{"compound": "TcBaO₄Br", "space_group": "C2/m", "method": "r2SCAN+rVV10", "formation energy [eV per atom]": -2.06}
{"compound": "V₃Nb₃Li₄Sb₂O₁₆", "space_group": "Cm", "method": "r2SCAN+U", "formation energy [eV per atom]": -2.40}
{"compound": "MoTaC", "space_group": "C2/m", "method": "r2SCAN", "formation energy [eV per atom]": -0.41}
{"compound": "Sn₂Ga₂La₅", "space_group": "Cmce", "method": "r2SCAN", "formation energy [eV per atom]": -0.74}